First-principles data

Within TASK, interstitial C near the interface of SiO2 with the ±c faces of 4H-SiC (4.5 Å into the amorphous SiO2 from interface 2, the C face, (000-1), of 4H-SiC against SiO2, bonded to 1 O + 1 Si at charge +2, bonded to 1 O + 2 Si at charge -2) (remark: one site in one model; shallow levels aren't counted; includes a wider rearrangement of the stack) is found to have a lowest-formation-energy charge state with the Fermi level at the valence band edge of 4H-SiC of 1 e and an equilibrium charge state at E_F = E_C in 4H-SiC of -1 e.